DFT results

Bi$_3$SbS$_2$Te$_4$ in Pm, monoclinic, sheet, 2-layer
functional: TASK
remark: doubtful
electron affinity: 3.92 eV

SrAuP in P2$_1$3, cubic, (001) facet, 13.1 Å thick film
functional: r2SCAN+SOC
electron affinity: 3.49 eV